Computed values

PbCdSe2 (I4/mcm)
functional: DFT (PBE)
formation energy: -0.45 eV per atom

WMoN (I41md, tetragonal), uniaxially strained by +2% along [110]
functional: DFT (PBEsol)
lattice constant a: 4.271 Å
lattice constant c: 7.854 Å
density: 13.62 g/cm³
mean distance to the nearest neighbour: 2.080 Å
shortest distance from N to its first shell of neighbours: 2.079 Å
longest distance from N to its first shell of neighbours: 2.139 Å

Co5AlSi2 (Pbam, orthorhombic)
functional: DFT (PBE)
lattice constant a: 4.849 Å
lattice constant b: 9.457 Å
lattice constant c: 3.789 Å

Cs6OBr4 (R-3c, rhombohedral), (10-10) in-plane biaxial strain of -0.75%
functional: DFT (PBEsol)
volume: 41.2 Å³ per atom